r²SCAN gives BaSn3O4 (R3m) a calculated minimum direct energy gap of 1.46 eV.
HSE06 predicts that O4 S1 Te1 (Cc) has a calculated minimum direct energy gap of 4.56 eV.
HSE06 gives Al1 C1 O1 Y1 (P6$_{3}$mc) a calculated minimum direct energy gap of 3.14 eV and a calculated E$_{g}$^SOC of 2.23 eV.
HSE06 predicts that O11 Sr4 V4 (Cmmm) has a calculated minimum direct energy gap of 0.46 eV.
HSEsol predicts that lutetium sesquitelluride (Lu$_{2}$Te$_{3}$) (Fddd) has a calculated minimum direct energy gap of 1.01 eV, a calculated E$_{g}$^SOC of 0.64 eV, a crystallographic density D$_{x}$ of 7.56 g/cm^3 and a decomposition energy (negative if stable) of -128 meV/atom. Experiment gives Lu2Te3 (Fddd) a density of 7.8 g/cm³.
HSE06 predicts that HgIn4P4S (R3m) has a calculated minimum direct energy gap of 1.17 eV and a calculated E$_{g}$^SOC of 1.13 eV.
r²SCAN+rVV10 gives Ag2 Cd1 Ga2 S8 Zn3 (P1) a calculated minimum direct energy gap of 2.00 eV.
HSE06+D3 gives AgScS2 (R3m) a calculated minimum direct energy gap of 2.94 eV, a crystallographic density D$_{x}$ of 4.51 g/cm^3 and a decomposition energy (negative if stable) of 21 meV/atom.